ordered Fr₂Se₀.₅S₂.₅ (space group Cm); PET-MAD-S 1.6 (machine-learned potential); formation enthalpy -0.9 eV/atom
Fe₃PbGe₂ (space group P6̄m2), fixed Fe₃Sn₂Pb cell; PBEsol+SOC; net spin moment 1.2 μB/atom
LiCdPTe₄ (space group I4̄); PET-OMat-S (machine-learned potential) (remark: without LO-TO splitting); highest-frequency Γ mode without LO–TO splitting 340 cm⁻¹
MoB₂ (space group P6₃/mmc); DFT-LDA; near-Fermi-level density of states (DOS, window half-width ≈ 0.4 eV) 0.266 states/eV per atom